Simulation summary

- trigonal copper nickel telluride CuNi<sub>3</sub>Te<sub>8</sub> (space group P-3m1): r2SCAN+rVV10 mass density 7.68 g cm⁻³, energy relative to competing phases 14 meV atom⁻¹, atomisation energy per atom 3.42 eV/atom, DOS at E<sub>F</sub> 0.46 per eV per atom
- CsK2SiF7 (space group P4/mbm): r2SCAN+rVV10 mass density 3.63 g cm⁻³, atomisation energy per atom 4.62 eV/atom
- monoclinic Nb<sub>32</sub>Ge<sub>15</sub>C (space group Cm): r2SCAN meta-GGA mass density 8.35 g cm⁻³, atomisation energy per atom 6.13 eV/atom, DOS at E<sub>F</sub> 0.387 per eV per atom
- orthorhombic magnesium carbide MgC<sub>7</sub> (space group Cmmm): r2SCAN meta-GGA mass density 2.52 g cm⁻³, energy relative to competing phases 216 meV atom⁻¹, atomisation energy per atom 6.66 eV/atom, DOS at E<sub>F</sub> 0.18 per eV per atom